DFT results

According to PBEsol ΔSCF on r2SCAN+rVV10 geometries, a surface W atom (bonded to 10 W, and to Si of the adsorbate; level with the adsorbate-free surface's top heavy atom) beside reacted Si2Cl6 (split into ClSi (on W), Cl2Si (on W) and 3 × Cl (on W)) on uncovered (110) face of tungsten (adsorbed at a surface density of 0.88 × 10¹⁴ per cm²) (remark: its lab check passed, but had no case like this; other products may be lower) has a core-level W 4f7/2 binding energy (from the Fermi level, calibrated to one measured line) of 31.09 eV and a core-level W 4f7/2 binding-energy shift (relative to the substrate's own line) of -0.30 eV.